Calculated properties

At the rev-vdW-DF2 level, the band of the antisymmetric Si-O stretch of OH bonded to Si (one mode per cell) on amorphous SiO2 bearing 2.1 O-bound trimethylsilyl (TMS) groups and 2.1 OH per square nanometer (computational cell 1.5 nm² in area) (remark: one small patch, and a learned potential made the glass) shows an average length of the stretching bonds of 1.613 Å. According to rev-vdW-DF2, the band of the O-H stretch of hydrogen-bonded OH bonded to two Hf (3 modes per cell) at the reacting site before the step O-H* + TaCl5 → O-TaCl4* + HCl on hydroxylated monoclinic HfO2(-111), with 2.3 terminal OH and 2.3 bridging OH per nm² (1.3 nm² cell) has an average length of the stretching bonds of 1.012 Å. According to rev-vdW-DF2, the band of the antisymmetric Hf-N stretch of N bonded to two C and Hf (mixed with the rock of CH3 bonded to N; one mode per cell) at the reacting site after the step N-H* + Hf(NMe2)4 → N-Hf(NMe2)3* + HNMe2 on β-Si3N4(0001) with 6.0 NH2/nm² and 6.0 NH/nm² (computational cell 1.5 nm² in area) (remark: the product may have lower forms) has an average length of the stretching bonds of 2.080 Å. At the r2SCAN+rVV10 level, the band of the symmetric B-H stretch of BH2 bonded to two Ge (one mode per cell) at the reacting site after the step B2H6(g) → BH3* + BH3(g) (at two bonded surface atoms (bare Ge and bare Ge)) on Si(110) slab with H atoms on the remaining surface sites (computational cell 1.3 nm² in area) (remark: the product may have lower forms) shows an average length of the stretching bonds of 1.193 Å and a Cartesian interatomic force constant along the bond of 21.9 eV/Å².